Calculations on the neutral Rb_i defect in vacancy-ordered double perovskite Rb2WCl6 (supercell size: 36 atoms) with SCAN (remark: doubtful: the average over energy may be far from the value at the Fermi level itself, and can even change the other way) yield a mean density of states in a window of roughly ±0.4 eV centred on EF of 0.797 states/eV per atom.
Calculations on the Sn_Sb defect in N2 Sb1 Th2 (I4/mmm, #139) (1-in-5 doping, with -2% equibiaxial strain parallel to (001)) with r²SCAN+SOC yield a mean density of states in a window of roughly ±0.4 eV centred on EF of 0.262 states/eV per atom.
With DFT (LDA), we obtain for ZrNb2 (Fd-3m) a mean density of states in a window of roughly ±0.4 eV centred on EF of 1.515 states/eV per atom.
Calculations on C1 Ge1 Si2 (P1, #1) with SCAN yield a mean density of states in a window of roughly ±0.4 eV centred on EF of 0.148 states/eV per atom.